Computed values

crystal	case	method	remark	result
ferroelectric orthorhombic hafnia	fluorine-titanium pair (F(O)–Ti(Hf)), global-minimum configuration found for each charge state	HSE06	not checked against measurements	lowest diagonal component of the elastic dipole tensor in its principal axes, for charge state +1 and a Fermi level at the valence band edge (positive if it swells the crystal) -10.6 eV; elastic dipole tensor, middle principal component, q = +1, EF at VBM, positive if the defect expands the lattice -4.7 eV; largest principal elastic dipole component, q = +1, Fermi level referenced to and set at the VBM (positive sign for lattice dilation) -0.5 eV
4H-silicon carbide	zirconium substituting for silicon (Zr(Si)), global-minimum configuration found for each charge state	r2SCAN	not checked against measurements	P_min (q = 0), lowest principal value of the elastic dipole tensor Pij (P > 0 for expansion) 11.4 eV; P2 (q = 0), elastic dipole tensor eigenvalue with P1 ≤ P2 ≤ P3 (positive for expansion) 17.2 eV; elastic dipole tensor, max. principal value (q = 0, > 0 for expansion) 17.2 eV